| Compound | Theory | Remark | Phonon heat capacity C$_v$(100 K) in the harmonic approximation [J/g·K] | Phonon heat capacity C$_v$(150 K) in the harmonic approximation [J/g·K] | Phonon heat capacity C$_v$(200 K) in the harmonic approximation [J/g·K] | Phonon heat capacity C$_v$(250 K) in the harmonic approximation [J/g·K] | Phonon heat capacity C$_v$(300 K) in the harmonic approximation [J/g·K] | Phonon heat capacity C$_v$(400 K) in the harmonic approximation [J/g·K] |
|---|---|---|---|---|---|---|---|---|
| amorphous Ga$_{24}$Sb$_{18}$Se$_{58}$ | r2SCAN+rVV10 | a learned potential made the glass | 0.209 | 0.248 | 0.266 | 0.276 | 0.282 | 0.287 |